Calculated properties

lithium niobate-type magnesium titanium trioxide, Na_Ti, 1 in every 8 substituted by r²SCAN-L -> cell spin magnetic moment 3 μB, maximum site-projected spin moment 0.567 μB
reidite (zirconium(IV) silicate), Sb_Si, 1 in every 8 substituted by WC -> cell spin magnetic moment 0.997 μB, maximum site-projected spin moment 0.274 μB
rhombohedral InAlAsSb in #160, neutral V_In (next to 1 As and 3 Sb), periodic cell with 32 atoms by DFT-PBEsol (remark: doubtful) -> cell spin magnetic moment 0.210 μB, maximum site-projected spin moment 0.022 μB
trigonal Ba₂Zn₂O₂SeTe in #156, I_Se, 1 in every 4 substituted by r²SCAN+D3(BJ) (remark: doubtful: the moment doesn't fit the electron count, so bands are partly filled on this k-mesh) -> cell spin magnetic moment 0.778 μB, maximum site-projected spin moment 0.052 μB
trigonal KNiAu₃C₆N₆ in #149, B_C, 1 in every 12 substituted by r²SCAN+rVV10 -> cell spin magnetic moment 3 μB, maximum site-projected spin moment 1.708 μB
beta-cobaltous sulfate, neutral V_O (1-fold site), periodic cell with 48 atoms by r²SCAN+rVV10 (remark: not the ground state) -> cell spin magnetic moment 24 μB, maximum site-projected spin moment 2.648 μB
rhombohedral MnZn₂WO₆ in #146, neutral Mn_Zn (6-fold site), periodic cell with 40 atoms by MS1 (remark: not the ground state) -> cell spin magnetic moment 25 μB, maximum site-projected spin moment 4.495 μB
tetragonal silver indium disulfide, Ta_Ag, 1 in every 10 substituted by DFT-PBEsol (remark: doubtful: the moment doesn't fit the electron count, so bands are partly filled on this k-mesh) -> cell spin magnetic moment 0.995 μB, maximum site-projected spin moment 0.371 μB
orthorhombic CsK₂CdF₅ in #71, neutral V_F (next to 2 Cd), periodic cell with 36 atoms by r²SCAN+rVV10 -> cell spin magnetic moment 1 μB, maximum site-projected spin moment 0.063 μB
orthorhombic chromium antimony triselenide in #62, Hg_Sb, 1 in every 8 substituted by r²SCAN+rVV10 -> cell spin magnetic moment 23 μB, maximum site-projected spin moment 3.046 μB
tetragonal Al₂CS in #115, Hg_Al, 1 in every 16 substituted by DFT-PBEsol (remark: doubtful) -> cell spin magnetic moment 0.329 μB, maximum site-projected spin moment 0.040 μB
monoclinic Li₂CoGeS₄ in #7, Al_Co, 1 in every 4 substituted by DFT-r2SCAN -> cell spin magnetic moment 8 μB, maximum site-projected spin moment 2.361 μB